Calculated properties

Crystal	Space group	Theory	R(450 nm) [%]	R(550 nm) [%]	R(633 nm) [%]	R(650 nm) [%]
Hf5ZrN6	#12	r²SCAN	85	93	95	95